Computed values

fcc Cu(100)/rock-salt MgO(100) interface, lattice match 2
functional: r2SCAN+rVV10
shortest interatomic distance across the interface: 2.20 Å
interfacial dipole: 1.53 eV

trigonal Ta2C(10-10)/orthorhombic MgSiN2(100) interface
functional: r2SCAN+rVV10
remark: this method failed a lab check: work of separation
separation work: 4.06 J m⁻²

Hf(0001) on Li2O(111) (antifluorite structure)
functional: r2SCAN+rVV10
remark: this method failed a lab check: a work of adhesion's change between two substrates
ideal work of separation (W_sep): 0.810 J m⁻²
adhesion energy W_ad (capped at twice the metal's surface energy): 0.810 J m⁻²
equilibrium wetting angle θ_eq: 129 degrees

Ga in contact with ZnS(001)
functional: r2SCAN with HSE06 band edges
remark: this method failed a lab check: a barrier's change between two contacts on one III–V crystal; this method failed a lab check: a barrier's change between two nitrides or other such compounds on Si or Ge
Φ_Bn: 1.12 eV
Φ_Bp: 2.24 eV

a-AlGaO3 deposited on GaN
functional: r2SCAN with hybrid band edges
remark: a learned potential made the glass
valence-band offset (semiconductor minus the insulator): 1.45 eV

orthorhombic Ta3N5(001) covered by rhombohedral InF3(01-12), lattice match 2
functional: r2SCAN+rVV10 with HSE06 band edges
valence-band offset (film minus the substrate): -5.58 eV
conduction-band offset (film minus the substrate): -1.38 eV

trigonal Ta2C(0001)/cubic BeS(110) interface
functional: r2SCAN+rVV10
remark: this method failed a lab check: work of separation
separation work: 2.09 J m⁻²

hexagonal ZnO(10-10) covered by rhombohedral GaF3(01-12)
functional: r2SCAN+rVV10 with HSE06 band edges
valence-band offset (film minus the substrate): -4.40 eV
conduction-band offset (film minus the substrate): 0.840 eV